Cs2ZrI5Br in I4mm / r²SCAN+rVV10 / E_form: -1.5 eV atom⁻¹
Bi4Au2Ba in P4_2/mnm, No. 136 / r²SCAN+rVV10 / E_form: -0.3 eV atom⁻¹
PdY2Ge3 in Fmmm, No. 69 / DFT-r2SCAN / E_form: -0.9 eV atom⁻¹
Fe3MnTi2 in P6_3/mmc, No. 194 / DFT-r2SCAN / E_form: -0.2 eV atom⁻¹